Computed values

Formula & Space group & System & Method & Remark & Magnetic moment [Bohr magnetons per atom] \\
\hline
Gd2O2Se & I4/mmm & - & PBEsol & - & 2.80 \\
SrCaMn2O5 & Pmmm & - & HSEsol & - & 0.76 \\
Ni2PCl & P3m1 & lattice parameters set to Mn2PCl values & PBEsol & - & 0.19 \\
TbTe & P-6m2 & lattice parameters set to ZrTe values & PBE & - & 3.20 \\
V3Mg2CsO10 & P4/mmm & - & r2SCAN & - & 0.00 \\
NbCrN2 & R-3m & - & LDA & - & 0.46 \\
cubic ZrFeF6 & - & - & PBEsol & - & 0.50 \\
NiMnO2 & I41/amd & - & PBEsol & - & 1.49 \\
FeSe & P63/mmc & - & PBEsol & - & 0.89 \\
HfNiO3 & R3c & lattice parameters set to NiTiO3 values & HSE06 & - & 0.00 \\
ReWS3Se & P3m1 & - & LDA & - & 0.00 \\
NiAs-type CrSb & P63/mmc & spins ferromagnetic & PBE & - & 1.39 \\
Gd2O2S & I4/mmm & - & r2SCAN & - & 2.80 \\
Co6TiAgC2 & P4/mmm & - & PBE & - & 0.15 \\
CsCl-type AlFe & - & under uniaxial strain of -2% in the [001] direction & PBE & - & 0.37 \\
CaLaFe2O6 & Fm-3m & - & PBE & - & 0.64 \\
Ru4GeSi & P-6m2 & - & r2SCAN & - & 0.41 \\
Cr2SrO5 & C2/m & - & r2SCAN & - & 0.50 \\
CoMnOS & Cm & under uniaxial strain of -2% in the [010] direction & PBE & - & 0.00 \\
Sn2VS3Se3 & P3m1 & -3% biaxial (0001) strain at constant perpendicular cell length & PBE+D3(BJ) & - & 0.11 \\
MnCrB8 & P2/m & - & LDA & - & 0.04 \\
La2FeSiO6 & P4/mmm & - & SCAN & - & 0.32 \\
AuTi & Pm-3m & lattice parameters set to TiPt values & PBE & doubtful & 0.34 \\
Mo3CrN4 & C2/m & at 10 GPa & PBEsol & - & 0.00 \\